Formula; Space group; System; Functional; Formation energy per atom [eV/atom]
K2FeBeH6; P-3m1; spin-unpolarized; r2SCAN meta-GGA; -0.32
Li2CoO3; C2/m; -; r2SCAN meta-GGA; -1.74
Hf2Pt2Sn; P4/mbm; -; DFT (PBE); -0.90
PbFe2F6; Fddd; -; r²SCAN+U; -2.50